Calculations on a (010) slab of orthorhombic NiGe (space group Pnma, No. 62) (6.9 Å film) with PBE yield a DOS near EF (about ±0.4 eV) of 0.525 states/eV per atom.